First-principles data

According to RPBE at r2SCAN's lattice, hydrogen at an interstitial site adjacent to a germanium substitutional (H_i–Ge_C) in cubic diamond (C) (C1-symmetric defect with net charge +1) has a H–C separation averaged over 2 neighbours of the defect's hydrogen atom (96-site supercell, single-k-point sampling) of 1.145 Å.